Task: estimate the LAK on r2SCAN geometries result for Ta-substituted In2O3 (Ia-3, 1.56% of In atoms replaced, dopant density 4.8×10²⁰ cm⁻³) (ordered array of neutral impurities, 6 nearest-neighbor O, pure host's r2SCAN lattice, local symmetry 2, spin-orbit coupling neglected) (remark: not checked against measurements; another form is close in energy, and other methods may prefer it).
Answer: free-electron-to-donor ratio n/N_D 2